{"compound": "HfTiVN3", "space_group": "I4mm", "system": "(001) plane strained biaxially by -0.5%", "method": "optB88-vdW", "near-Fermi-level density of states (DOS, window half-width ≈ 0.2 eV) [states/eV per atom]": 0.493}